Substitutional Rb on the Ba site in tetragonal Ba1 Gd2 O5 Pd1 in P4/mbm (substituted fraction x = 1/4) was studied in PBEsol+SOC (remark: doubtful), where its net μ_spin per cell equals 54.73 μB, its largest local magnetic moment (spin contribution) equals 6.726 μB and its largest single-atom μ_orb (magnitude) equals 0.016 μB.
Within LDA, orthorhombic Hg1 K1 Sn1 Te4 Tl1 in I222 is found to have a formation energy of -0.39 eV per atom.
Substitutional Zr on the Hf site in tetragonal Hf1 Ni1 Pt1 Zn1 in I-4m2 (substituted fraction x = 1/8) was studied in optPBE-vdW (remark: doubtful: it includes the strain energy of another functional's geometry), where its ΔE_sub equals 0.09 eV.
hexagonal Fe2 Si1 in P-62m was studied in PBEsol+DMFT, where its maximum dynamically screened moment of a d shell in the paramagnetic state equals 1.695 μB and its maximum instantaneous local moment of a d shell equals 2.228 μB.
Substitutional Cl on the O site (next to 1 Ni) in tetragonal Bi2 Ni1 O6 in P4_2/mnm (substituted fraction x = 1/24) was studied in r²SCAN, where its DOS within ~0.4 eV of EF equals 0.091 states/eV per atom, its spin polarisation near the Fermi level equals -18.97 %, its net μ_spin per cell equals 7.961 μB and its largest local magnetic moment (spin contribution) equals 1.661 μB.
Substitutional W on the Cr site in tetragonal Co2 Cr1 Ni9 in P4/mmm (substituted fraction x = 1/4) was studied in vdW-DF2, where its DOS within ~0.4 eV of EF equals 1.400 states/eV per atom, its spin polarisation near the Fermi level equals -36.03 %, its net μ_spin per cell equals 33.01 μB and its largest local magnetic moment (spin contribution) equals 1.740 μB.
AgGeSiP3 in Cm was studied in PBEsol, where its V/N equals 19.8 A^3/atom.
bismuthinite (Bi2S3) was studied in rev-vdW-DF2, where its direction-averaged hole mass mh (harmonic mean) equals 1.634 m0.
tetragonal Al8 Fe4 Np1 in I4/mmm was studied in HSE06, where its DOS within ~0.4 eV of EF equals 0.346 states/eV per atom, its spin polarisation near the Fermi level equals -19.26 % and its largest local magnetic moment (spin contribution) equals 3.524 μB.
Within HSE06, substitutional Mn on the Mg site in tetragonal Mg1 Ti1 in P4/nmm (substituted fraction x = 1/18) is found to have a DOS within ~0.4 eV of EF of 0.359 states/eV per atom, a spin polarisation near the Fermi level of -16.50 % and a largest local magnetic moment (spin contribution) of 4.510 μB.
Within PBEsol, orthorhombic Au2 Sr1 Zn2 in Cmme is found to have a cell parameter a of 6.449 angstrom, a lattice parameter b of 6.464 angstrom and a c lattice constant of 9.984 angstrom.
Within r²SCAN, a (101)-oriented slab of Cu4 Ni2 Y1 (approximately 8 Å thick, indexed in the unit cell of the ordered structure) is found to have an electron work function of 4.61 eV.